Computed values

When GeBi2Te4 [I-4m2, tetragonal] is calculated with PBEsol, the lowest optical phonon at the zone centre (negative if imaginary) is -74.34 cm⁻¹. When Au2AsSe [R-3m, rhombohedral] is calculated with PET-MAD-S 1.6 (machine-learned potential), the lowest optical phonon at the zone centre (negative if imaginary) is -78.74 cm⁻¹. When CaSn2Te3 [Immm, orthorhombic] is calculated with LDA, the lowest optical phonon at the zone centre (negative if imaginary) is 50.50 cm⁻¹. When ScIn2B2N5 [R3m, rhombohedral] is calculated with PET-OMat-S (machine-learned potential), the lowest optical phonon at the zone centre (negative if imaginary) is -162.2 cm⁻¹. We ran rVV10 on C12H14N2O2Se4 [P21/c, monoclinic] and found that its lowest optical phonon at the zone centre (negative if imaginary) is 29.82 cm⁻¹. When Sb4TeSe3I4 [P3m1, trigonal] is calculated with PET-OMAD-S+D3(BJ) (machine-learned potential), the lowest optical phonon at the zone centre (negative if imaginary) is 52.54 cm⁻¹. We ran MACE-MPA-0 (machine-learned potential) on DyHgPb [F-43m, cubic] and found that its lowest optical phonon at the zone centre (negative if imaginary) is 71.85 cm⁻¹. When Ca4PS2Cl [I4/mmm, tetragonal] is calculated with PET-OMAD-S (machine-learned potential), the lowest optical phonon at the zone centre (negative if imaginary) is 111.4 cm⁻¹. When Y2NiGe3 [P6/mmm, hexagonal] is calculated with PET-OMat-S (machine-learned potential), the lowest optical phonon at the zone centre (negative if imaginary) is 62.51 cm⁻¹. We ran MACE-MPA-0 (machine-learned potential) on WRu5 [P-62m, hexagonal] and found that its lowest optical phonon at the zone centre (negative if imaginary) is 108.8 cm⁻¹. When Ti3Ag2Al [P4/mmm] is calculated with PBEsol, the lowest optical phonon at the zone centre (negative if imaginary) is 82.58 cm⁻¹. When Cu2MgGeS2Te2 [C2, monoclinic] is calculated with SevenNet-l3i5 (machine-learned potential), the lowest optical phonon at the zone centre (negative if imaginary) is 54.83 cm⁻¹. When Sc3Pt2Ag [P4/mmm, tetragonal] is calculated with MACE-MPA-0 (machine-learned potential), the lowest optical phonon at the zone centre (negative if imaginary) is 59.20 cm⁻¹. When ScMnSi [P4/nmm, tetragonal] is calculated with SevenNet-l3i5 (machine-learned potential), the lowest optical phonon at the zone centre (negative if imaginary) is 107.0 cm⁻¹. We ran PET-OMat-S (machine-learned potential) on BaNbP2 [R-3m, rhombohedral] and found that its lowest optical phonon at the zone centre (negative if imaginary) is 77.68 cm⁻¹. We ran r²SCAN on Cs2UO2Cl4 [C2/m] (+1.5% biaxial strain in the (001) plane) and found that its lowest optical phonon at the zone centre (negative if imaginary) is 36.36 cm⁻¹, its mean electronic relative permittivity is 2.730 and its long-wavelength refractive index (mean over directions) is 1.652. In the lab, unstrained Cs2UO2Cl4 (C2/m) shows a refractive index of 1.614 (at 589 nm, least principal value). We ran MACE-MPA-0 (machine-learned potential) on LiGeNO [Pmmn, orthorhombic] and found that its lowest optical phonon at the zone centre (negative if imaginary) is 164.7 cm⁻¹. When NaFeF6 [R-3] is calculated with PBEsol, the lowest optical phonon at the zone centre (negative if imaginary) is -48.10 cm⁻¹. When Cd2Hg2Se3Te [R3m, rhombohedral] is calculated with PET-OMat-S (machine-learned potential), the lowest optical phonon at the zone centre (negative if imaginary) is 16.94 cm⁻¹. We ran SevenNet-0 (machine-learned potential) on ScCuO3 [R-3c, rhombohedral] and found that its lowest optical phonon at the zone centre (negative if imaginary) is -239.4 cm⁻¹. When Ag5Sn2 [P4/mmm, tetragonal] is calculated with MACE-MPA-0 (machine-learned potential), the lowest optical phonon at the zone centre (negative if imaginary) is 49.82 cm⁻¹. When Sr4CoAg3 [R-3m, rhombohedral] is calculated with PET-OMat-S (machine-learned potential) (remark: not the ground state), the lowest optical phonon at the zone centre (negative if imaginary) is 46.20 cm⁻¹. When MgNbFeAl [F-43m] is calculated with r²SCAN, the lowest optical phonon at the zone centre (negative if imaginary) is 196.8 cm⁻¹. When BaCuZnAl [R3m, rhombohedral] is calculated with SevenNet-0 (machine-learned potential), the lowest optical phonon at the zone centre (negative if imaginary) is 60.38 cm⁻¹. We ran r²SCAN on K2PdF3Cl [Amm2, orthorhombic] and found that its lowest optical phonon at the zone centre (negative if imaginary) is 78.41 cm⁻¹. We ran PET-MAD-S 1.6 (machine-learned potential) on Fr3CuAg2Bi2 [C2/m] and found that its lowest optical phonon at the zone centre (negative if imaginary) is 12.81 cm⁻¹. When Fe5PtPd3Ni [P4mm, tetragonal] is calculated with EAM (force field), the lowest optical phonon at the zone centre (negative if imaginary) is 49.32 cm⁻¹. We ran PET-OMat-S (machine-learned potential) on TiCo2B4 [Immm] and found that its lowest optical phonon at the zone centre (negative if imaginary) is 204.6 cm⁻¹. When CoNi2Ag3Pt6 [Pm, monoclinic] is calculated with EAM (force field), the lowest optical phonon at the zone centre (negative if imaginary) is 34.88 cm⁻¹. We ran PET-OMat-S (machine-learned potential) on WCoNi2Ge2 [P4mm, tetragonal] and found that its lowest optical phonon at the zone centre (negative if imaginary) is 86.49 cm⁻¹. We ran EAM (force field) on FePt6Cu [P4/mmm, tetragonal] and found that its lowest optical phonon at the zone centre (negative if imaginary) is 79.15 cm⁻¹. We ran r2SCAN+D3(BJ) on C18H10Te4 [P-1] and found that its lowest optical phonon at the zone centre (negative if imaginary) is 29.20 cm⁻¹.